Computed values

| Compound | Case | Method | Remark | Result |
|---|---|---|---|---|
| Ta_Ti defect at a depth of 1.3 Å in Si-terminated C49-TiSi₂(021) | setting with a < c < b | r²SCAN+rVV10 on rescaled rev-vdW-DF2 geometries | the same calculation in rev-vdW-DF2 missed its lab check on pure metals; the real surface would probably be partly covered by its own adatoms | E_f(Ta_Ti) with respect to solid Ta and Ti 0.50 eV; seg. energy (ref. like site at depth 4.5 Å, negative favors this site) -0.08 eV |
| substitutional Rh impurity at a lattice site 0.7 Å beneath the (101̄0) surface of Ru | - | rev-vdW-DF2 | this method missed its lab check on pure metals | E_f(Rh_Ru) with respect to solid Rh and Ru -0.15 eV; seg. energy (ref. like site at depth 4.6 Å, negative favors this site) -0.09 eV |
| In_Ta in ε-TaN(101̄1) (N termination, site depth 3.3 Å) | - | r²SCAN+rVV10 on rescaled rev-vdW-DF2 geometries | the same calculation in rev-vdW-DF2 missed its lab check on pure metals | ΔE_sub (In from InH₃(g) − 3/2 H₂(g), Ta to Ta(s)) 2.43 eV |
| substitutional Br at a lattice site 5.2 Å below the ferromagnetic Ni(100) surface | - | RPBE on rescaled rev-vdW-DF2 geometries | the same calculation in rev-vdW-DF2 missed its lab check on pure metals | substitutional defect formation energy E_f (Br source: gaseous HBr − ½ H₂, Ni sink: ferromagnetic solid Ni) 3.17 eV |
| Ni substituting for one Ti atom at a depth of 0.4 Å in Si/Ti-terminated TiSi(210) | cell axes ordered b < c < a | rev-vdW-DF2 | this method missed its lab check on pure metals | substitutional formation energy referenced to ferromagnetic solid Ni and to solid Ti 0.82 eV; seg. energy (ref. like site at depth 5.1 Å, negative favors this site) -1.33 eV |
| single Rh-for-Si substitution in the terminating Si plane of ZrSi₂(021) | c < a < b setting | r²SCAN+rVV10 on rescaled rev-vdW-DF2 geometries | the same calculation in rev-vdW-DF2 missed its lab check on pure metals | E_f(Rh_Si) with respect to solid Rh and Si 0.61 eV; seg. energy (ref. like site at depth 5.6 Å, negative favors this site) -0.41 eV |
| Nb in place of one Si atom 5.4 Å below the Sc-terminated ScSi(010) surface | axes c < a < b | r²SCAN+rVV10 on rescaled rev-vdW-DF2 geometries | the same calculation in rev-vdW-DF2 missed its lab check on pure metals | E_f(Nb_Si) with respect to solid Nb and Si 3.89 eV |